Calculated properties

r2SCAN predicts that a Bi-for-Te substitution (site 6 of 6) in ordered Mg0.5Cd0.5Te [Pmm2] (8.33% Bi doping) (remark: doubtful) has a net μ_spin per cell of 0.334 μB and a largest single-site spin moment (m_max) of 0.100 μB.
MS-B86bl gives V substituting for Sr in SrHfO3 [Pnma] (1 in 8) a net μ_spin per cell of 3 μB and a largest single-site spin moment (m_max) of 2.616 μB.
r2SCAN gives Ba substituting for Rb (7-fold site) in Rb2LiAsO4 [P21] (1 in 8) a net μ_spin per cell of 1 μB and a largest single-site spin moment (m_max) of 0.247 μB.
r2SCAN+D3(BJ)-ATM predicts that Au substituting for Zn (site 2 of 2) in CdHgZnS3 [Pmm2] (1 in 4) (remark: doubtful) has a net μ_spin per cell of 0.111 μB and a largest single-site spin moment (m_max) of 0.027 μB.